According to r2SCAN, Cl substituting for B (Cl_B) (site 1 of 2) in AlTa3B8 (P6/mmm) (4.17% Cl doping) has a lattice parameter a of 3.075 Å, a c-axis length of 14.46 Å, a doped-site bond distance d_avg, averaged over the 3 nearest neighbours of 2.227 Å and a relative variation of the volume per atom of 8.237 %.